First-principles data

Q: What does r2SCAN give for hydrogen-occupied oxygen vacancy (one H) in amorphous In2O3 (q = 0, H–In = 1.80 Å, nearest O at 2.85 Å from H) (remark: a learned potential made the glass)?
A: The net atomic charge of H from Bader analysis is -0.42 e.